Computed values

compound	symmetry	system	method	remark	defect formation energy [eV]
GaAl3N4	P-42m	neutral Ga-on-Al antisite (site 1 of 2), under -3% of biaxial strain in the (001) plane, 32-atom cell, from the pure elements	DFT-PBEsol	-	1.9
Hf₄CN₃	Cmmm	neutral C_N (site 2 of 2), 32-atom cell, chemical potentials of the pure elements	DFT-PBE	-	1.1
Al₃In₂ScN₆	P31m	neutral v_In, 36-atom cell, chemical potentials of the pure elements	PET-OMat-S (machine-learned potential)	-	5.9
Janus PtSSe	-	neutral Sᵢ, 27-atom cell, chemical potentials of the pure elements	PBE+D3(BJ)	-	2.6
Al₂Ga₃InSb₆	P3m1	neutral v_Al (site 1 of 2), 36-atom cell, chemical potentials of the pure elements	r²SCAN+D3(BJ)	doubtful: it includes the strain energy of another functional's geometry	2.7
W3Ge2Si4	Fmm2	neutral Ge-on-Si antisite (next to 5 Si and 5 W), 27-atom cell, from the pure elements	vdW-DF	doubtful: it includes the strain energy of another functional's geometry	0.8
Al₂GaP₂As	P3m1	neutral Cuᵢ, 24-atom cell, chemical potentials of the pure elements	MACE-MPA-0+D3(BJ) (machine-learned potential)	-	1.5
InGa3Te2Se2	P3m1	neutral In-on-Te antisite (next to 3 Ga), 32-atom cell, from the pure elements	PBE+D3(BJ)	-	1.8
PdSeS	P2₁/c	neutral v_Se, 24-atom cell, chemical potentials of the pure elements	PET-OMAD-S (machine-learned potential)	-	1.9
Zn₂MgO₃	P2₁	neutral v_Zn (site 1 of 2), 24-atom cell, chemical potentials of the pure elements	PET-OMat-S (machine-learned potential)	-	5.6
B2 GaNi	Pm-3m	neutral v_Ni, supercell size: 32 atoms, chemical potential limit: Ga-rich	r²SCAN+SOC	-	-0.3
YSc2InN4	I-4m2	neutral Y-on-Sc antisite (site 2 of 2), under +2.25% of biaxial strain in the (001) plane, 32-atom cell, from the pure elements	MACE-MPA-0 (machine-learned potential)	-	0.5